Calculated properties

1. exit-channel complex of the gas-phase CH3CH2SH + Si(OCH3)(OSiH3)3 → Si(OH)(OSiH3)3 + CH3CH2SCH3 reaction, singlet; second reactant: a molecular model of a methoxy group; surface modeled: silica: PW6B95-D3(BJ)//ωB97X-D3(BJ) (remark: not checked against measurements) relative enthalpy ΔH at 298 K (isolated reactants taken as zero) -78.0 kJ/mol
2. entrance-channel complex of the gas-phase Si(OCH3)3(CH2CH2CH3) + Si(O)(OSiH3)3 → Si(OCH3)3(CH2CH2CH2) + Si(OH)(OSiH3)3 reaction, doublet; second reactant: a molecular model of a non-bridging oxygen, which is an Si-O radical; surface modeled: silica: ωB97M-V//ωB97X-D3(BJ) (remark: not checked against measurements) relative enthalpy ΔH at 298 K (isolated reactants taken as zero) -42.5 kJ/mol
3. entrance-channel complex of the gas-phase ScBr3 + CH3OH → Sc(CH3O)Br2 + HBr protolysis, singlet spin state: ωB97M-V//ωB97X-D3(BJ) (remark: not checked against measurements) relative enthalpy ΔH at 298 K (isolated reactants taken as zero) -140.9 kJ/mol
4. reactant complex (RC) for gas-phase formation of MoO(NHSi(NH2)3)(OH)Br2 from MoO2Br2 and Si(NH2)4, singlet; second reactant: a molecular model of an amino group; surface modeled: silicon nitride: r2SCAN-D4//ωB97X-D3(BJ) (remark: not checked against measurements) relative enthalpy ΔH at 298 K (isolated reactants taken as zero) -92.8 kJ/mol
5. entrance-channel complex of the gas-phase Si(OCH3)3(CH2CH2CH3) + HOSiH2OSiH2OH → Si(OCH3)2(CH2CH2CH3)(OSiH2OSiH2OH) + CH3OH reaction, singlet; second reactant: a molecular model of a pair of neighbouring silanols; surface modeled: silica: PW6B95-D3(BJ)//ωB97X-D3(BJ) (remark: not checked against measurements) relative enthalpy ΔH at 298 K (isolated reactants taken as zero) -53.0 kJ/mol
6. reactant complex of the gas-phase reaction Hf(N(CH3)2)4 + SiH3NHSiH3 → Hf(N(SiH3)2)(N(CH3)2)3 + HN(CH3)2, singlet; second reactant: a molecular model of an imide bridge; surface modeled: silicon nitride: PW6B95-D3(BJ)//ωB97X-D3(BJ) (remark: not checked against measurements) relative enthalpy ΔH at 298 K (isolated reactants taken as zero) -46.7 kJ/mol
7. intermediate of the gas-phase ligand exchange Ru(Me-amd)2(CO)2 + AlH3 → RuH(Me-amd)(CO)2 + AlH2(Me-amd), singlet, with both the old and the new bonds; Me-amd: N,N'-dimethylacetamidinate: ωB97M-V//ωB97X-D3(BJ) (remark: not checked against measurements) relative enthalpy ΔH at 298 K (isolated reactants taken as zero) -222.4 kJ/mol
8. product complex of the gas-phase protolysis Sc(N(CH3)2)3 + HCl → Sc(N(CH3)2)2Cl + HN(CH3)2, singlet spin state: ωB97M-V//ωB97X-D3(BJ) (remark: not checked against measurements) relative enthalpy ΔH at 298 K (isolated reactants taken as zero) -263.0 kJ/mol
9. intermediate of the gas-phase reaction SiCl(CH3)3 + Si(NH2)4 → Si(CH3)3(NHSi(NH2)3) + HCl, singlet, whose only reacting bonds are the old H-N and the new Si-N; second reactant: a molecular model of an amino group; surface modeled: silicon nitride: PBE0-D3(BJ)//ωB97X-D3(BJ) (remark: not checked against measurements) relative enthalpy ΔH at 298 K (isolated reactants taken as zero) 0.8 kJ/mol
10. an intermediate of the gas-phase protolysis RhCl(PF3)2 + N2H4 → Rh(NH2NH)(PF3)2 + HCl, singlet, whose only reacting bonds are the old H-N and the new Rh-N: ωB97M-V//ωB97X-D3(BJ) (remark: not checked against measurements) relative enthalpy ΔH at 298 K (isolated reactants taken as zero) -53.0 kJ/mol
11. entrance-channel complex of the gas-phase RhCl(CO)2 + CH3 → Rh(CO)2 + CH3Cl abstraction, 2S+1 = 2: ωB97M-V//ωB97X-D3(BJ) (remark: not checked against measurements) relative enthalpy ΔH at 298 K (isolated reactants taken as zero) -123.2 kJ/mol
12. post-reactive complex for HfF4 + SiH2Cl2 → HfHF3 + SiHCl2F (ligand exchange, gas phase), singlet spin state: PW6B95-D3(BJ)//ωB97X-D3(BJ) (remark: not checked against measurements) relative enthalpy ΔH at 298 K (isolated reactants taken as zero) 45.0 kJ/mol
13. reactant complex of the gas-phase abstraction Ru(EtCp)2 + CH3 → Ru(cyclo[C(CHCH3)CHCHCHCH])(EtCp) + CH4, 2S+1 = 2: PW6B95-D3(BJ)//ωB97X-D3(BJ) (remark: not checked against measurements) relative enthalpy ΔH at 298 K (isolated reactants taken as zero) -5.9 kJ/mol
14. the reactant complex of the gas-phase ligand exchange AlH(CH3)2 + AlI3 → Al(CH3)2I + AlHI2, singlet: ωB97M-V//ωB97X-D3(BJ) (remark: not checked against measurements) relative enthalpy ΔH at 298 K (isolated reactants taken as zero) -99.5 kJ/mol
15. post-reactive complex for WOCl4 + AlH(CH3)2 → WH(O)Cl3 + Al(CH3)2Cl (ligand exchange, gas phase), singlet spin state: PW6B95-D3(BJ)//ωB97X-D3(BJ) (remark: not checked against measurements) relative enthalpy ΔH at 298 K (isolated reactants taken as zero) -164.4 kJ/mol
16. reactant complex of the gas-phase addition Ta((CH3)3CN)(N(CH3)2)3 + NH3 → Ta((CH3)3CNH)(N(CH3)2)3(NH2), singlet spin state: r2SCAN-D4//ωB97X-D3(BJ) (remark: not checked against measurements) relative enthalpy ΔH at 298 K (isolated reactants taken as zero) -29.0 kJ/mol